Compound; System; Theory; Remark; Stable charge state across the In0.5Ga0.5As band gap [e]
As dangling bond (backed by one Al, one Ga and one In) with O in place of the As near the interface of Al2O3 on As-terminated In0.5Ga0.5As(001); 1.1 Å beneath the top (001) surface of In0.5Ga0.5As, As-terminated, in contact with Al2O3, interface 1; r²SCAN; "one site in one model; shallow levels aren't counted"; 0.00